First-principles data

According to PBEsol on HSE06 geometries, a Si–Ge defect pair (Si$_{\mathrm{La}}$–Ge$_{\mathrm{La}}$) in A-type La$_{2}$O$_{3}$ (charge +1, spin 1/2, about C1 symmetry, nucleus: La with 7 O at 2.33 to 2.76 Å, 3.44 Å from the atom with the most spin, mean of 2 alike) (remark: this charge is never the stable one; the isotropic part lacks core polarization) has an isotropic hyperfine constant a$_{iso}$ of ¹³⁹La of 22.7 MHz and an axial component T of the ¹³⁹La A-tensor (A∥ = a$_{iso}$ + 2T) of 2.49 MHz.